First-principles data

the reaction Ir(MeCp)(chd)* → Ir(chd)* + (MeCp)* on Ir(100), chd: 1,3-cyclohexadiene | RPBE//rev-vdW-DF2 | energy of the activated complex relative to the reactant in the gas phase: -1.49 eV
reaction Ru(EtCp)2* → Ru(EtCp)* + (EtCp)* on Ru(0001) precovered with 3.8 CO per nm², 1.59 nm² surface supercell | RPBE//rev-vdW-DF2 (remark: any barrier to entering the layer is left out; the saddle is mainly another motion than the bond's breaking) | energy of the activated complex relative to the reactant in the gas phase: 2.18 eV
the reaction SiH3N(CH3)2* → SiH2N(CH3)2* + H* on Si-terminated TaSi2(10-12) precovered with 7.9 Br per nm², 1.53 nm² cell | RPBE//rev-vdW-DF2 (remark: the layer has a lower arrangement that the search missed; the surface itself rearranges; the layer rearranges into a higher form than its reference, and a lower one may exist; may include a further rebuilding of the surface) | energy of the activated complex relative to the reactant in the gas phase: 2.44 eV
N2H4* → 2 NH2* on CO-precovered Mo(321) (9.0 CO/nm²), 1.11 nm² surface supercell | RPBE//rev-vdW-DF2 (remark: the layer has a lower arrangement that the search missed; counts from the reactant's rearranged layer; the search may have missed a lower arrangement of the layer; any barrier to entering the layer is left out) | energy of the activated complex relative to the reactant in the gas phase: -0.87 eV
the reaction HCOOH* → HCOO* + H* on Rh(111) precovered with 3.0 PF3 per nm², 1.01 nm² cell | RPBE//rev-vdW-DF2 (remark: any barrier to entering the layer is left out) | energy of the activated complex relative to the reactant in the gas phase: 0.52 eV
surface reaction SiH3CH3_ad → SiH2CH3_ad + H_ad on Si-terminated MoSi2(112) (tetragonal phase) in the presence of 5.6 coadsorbed I per nm², 1.24 nm² surface supercell | rev-vdW-DF2 (remark: this method missed its lab check on clean surfaces' barriers; the barrier may be far too high, as the path may not begin at the reactant's lowest pose; the surface itself rearranges; the layer rearranges into a higher form than its reference, and a lower one may exist; the search may have missed a lower arrangement of the layer) | energy of the activated complex relative to the reactant in the gas phase: 0.76 eV
reaction Ni(dmap)2* → Ni(dmap)* + dmap* on Al/Ni-terminated NiAl(110) precovered with 1.2 dmap per nm², 1.64 nm² cell, dmap: 1-dimethylamino-2-propoxide | RPBE//rev-vdW-DF2 (remark: the layer has a lower arrangement that the search missed; the search may have missed a lower arrangement of the layer; any barrier to entering the layer is left out; DFT didn't follow the whole path) | energy of the activated complex relative to the reactant in the gas phase: 0.97 eV
the reaction Si2Cl6* → 2 SiCl3* on Co/Si-terminated CoSi(100) precovered with 0.6 iPr-dad per nm², 1.56 nm² cell, iPr-dad: 1,4-diisopropyl-1,4-diazabutadiene | rev-vdW-DF2 (remark: this method missed its lab check on clean surfaces' barriers; the saddle is mainly another motion than the bond's breaking; further bonds break past the saddle) | energy of the activated complex relative to the reactant in the gas phase: -1.44 eV
the reaction Si2H6* → 2 SiH3* on Si-terminated tetragonal WSi2(112) precovered with 9.6 CO per nm², 1.24 nm² cell | optB88-vdW//rev-vdW-DF2 (remark: the same calculation in rev-vdW-DF2 missed its lab check on clean surfaces' barriers; the layer has a lower arrangement that the search missed; the saddle has no imaginary mode on a rigid slab; the surface itself rearranges; counts from the reactant's rearranged layer; the top may be too high, as its layer is in a higher form than the reactant's; the search may have missed a lower arrangement of the layer; may include a further rebuilding of the surface; the layer is metastable; DFT didn't follow the whole path) | energy of the activated complex relative to the reactant in the gas phase: 1.05 eV | E_TS(covered) − E_TS(clean), both relative to the gas phase: 0.86 eV
reaction Ni(dmap)2* → Ni(dmap)* + dmap* on Ni/Si-terminated NiSi(111) precovered with 10.4 O per nm², 1.54 nm² cell, dmap: 1-dimethylamino-2-propoxide | r2SCAN+rVV10//rev-vdW-DF2 (remark: the same calculation in rev-vdW-DF2 missed its lab check on clean surfaces' barriers; the layer has a lower arrangement that the search missed; the barrier may be far too high, as the path may not begin at the reactant's lowest pose; the surface itself rearranges; counts from the reactant's rearranged layer; the top may be too high, as its layer is in a higher form than the reactant's; may include a further rebuilding of the surface; a lower path may have been missed; any barrier to entering the layer is left out) | energy of the activated complex relative to the reactant in the gas phase: -1.88 eV